Calculated properties

Crystal; Method; Remark; Result
nickel-rich antiphase boundary in CsCl-type NiAl lying on (1 0 0) with a phase shift of 1/2[1 -1 1]; r²SCAN; -; maximum interstitial hole radius, hole centre to nearest atom centre 1.61 angstrom
the Σ27 (552)[1-10] symmetric tilt grain boundary in bcc Mo; r²SCAN; -; distance from the center of the largest interstitial hole to the nearest nucleus 2.10 angstrom
fcc Ir Σ13(431)[-111] STGB; r²SCAN; -; distance from the center of the largest interstitial hole to the nearest nucleus 2.25 angstrom
non-symmetric 95° grain boundary on (-1 -1 0)_1/(-1 0 1)_2 in TiSi of the FeB type; r²SCAN; may depend on the cell's size; maximum interstitial hole radius, hole centre to nearest atom centre 2.22 angstrom
asymmetric Σ3 (331)/(5 5 11) tilt boundary about [1-10] in face-centred cubic aluminum; r²SCAN; -; distance from the center of the largest interstitial hole to the nearest nucleus 2.14 angstrom
Σ67(972)[-111] symmetric tilt boundary in an fcc Rh bicrystal; r²SCAN; -; distance from the center of the largest interstitial hole to the nearest nucleus 2.17 angstrom
the Σ11 (7 7 10)/(1 1 14)[1-10] asymmetric tilt grain boundary in bcc W; r²SCAN; -; distance from the center of the largest interstitial hole to the nearest nucleus 2.33 angstrom
Σ29 [11-2](423) STGB in FCC Cu; r²SCAN; -; distance from the center of the largest interstitial hole to the nearest nucleus 2.04 angstrom